{"formula": "α-cristobalite SiO2(101) slab terminated with NH2 at 4.9 groups/nm²", "case": "reaction Mo(CO)6 → Mo(CO)5* + CO, 10 Pa gas pressure, 1.63 nm² cell", "xc": "transition-state theory on ωB97M-V//r2SCAN+rVV10", "remark": "r2SCAN+rVV10 missed its lab check on sticking probabilities; the slab has a lower form; the surface is metastable, as it has a lower form", "log10 of the net turnover frequency in s⁻¹ at 150 °C, neglecting competing reactions": -8.1, "log10 of the net turnover frequency in s⁻¹ at 250 °C, neglecting competing reactions": -6.6, "log10 of the net turnover frequency in s⁻¹ at 350 °C, neglecting competing reactions": -5.5, "log10 of the net turnover frequency in s⁻¹ at 450 °C, neglecting competing reactions": -4.7}
{"formula": "Si(100)-(2×1), with one H on each dimer atom, carrying the product of Si-H* + Ru(cymene)(chd) → Si-Ru(cymene)(chd·H)*", "case": "reaction Ru(cymene)(chd·H)* + H2 → Ru(chd·H)(H2)* + cymene (with further changes of bonds), 10 Pa gas pressure, 1.18 nm² cell", "xc": "transition-state theory on rev-vdW-DF2//r2SCAN+rVV10", "remark": "not checked against measurements; a lower path may exist; other bonds change too; the precursor's own reaction is doubtful; with estimated vibrations", "log10 of the net turnover frequency in s⁻¹ at 150 °C, neglecting competing reactions": -9.7, "log10 of the net turnover frequency in s⁻¹ at 250 °C, neglecting competing reactions": -7.0, "log10 of the net turnover frequency in s⁻¹ at 350 °C, neglecting competing reactions": -5.2, "log10 of the net turnover frequency in s⁻¹ at 450 °C, neglecting competing reactions": -3.9}